DFT results

DFT (r2SCAN) run on GaSb (gallium(III) antimonide) in No. 216, O_i at the 90° Sb-core Shockley partial, Burgers vector 1/6⟨112⟩, line along ⟨110⟩, glide plane (111), core structure: glide set, with the double-period reconstruction, one defect per 17.3 Å of line finished: distance between O and its closest neighboring atom at the core, charge 0 = 1.83 Å, net atomic charge of O at the dislocation core from Löwdin population analysis, charge state 0 = -0.78 e, distance r from the core center, most stable site, charge state 0 = 3.0 Å, excess Voronoi volume, in the undecorated dislocation core, of the lowest-energy site for defect charge 0 = 4.5 %
DFT (r2SCAN) run on Si (elemental silicon) in No. 227, O dopant on the Si lattice site at the Shockley partial with 30° between its line and Burgers vector, Burgers vector 1/6⟨112⟩, line along ⟨110⟩, glide plane (111), core structure: glide set, with its core atoms paired along the line, one defect per 15.4 Å of line finished: distance between O and its closest neighboring atom at the core, charge 0 = 1.69 Å, net atomic charge of O at the dislocation core from Löwdin population analysis, charge state 0 = -0.78 e, distance r from the core center, most stable site, charge state 0 = 2.3 Å, excess Voronoi volume, in the undecorated dislocation core, of the lowest-energy site for defect charge 0 = 8.2 %